a 6-atom Ni cluster on monolayer WSe2, lowest heaped or upright form; r2SCAN+rVV10; shortest intracluster Ni–Ni distance 2.25 angstrom; shortest interatomic distance to Se in the surface 2.23 angstrom; Bader charge transfer from the cluster to the support (positive when the cluster loses electrons) 0.41 e; sum of the Hirshfeld spin moments of the cluster atoms 4.1 Bohr magnetons; E<sub>adh</sub>, frozen free-cluster reference (positive = bound) 4.29 eV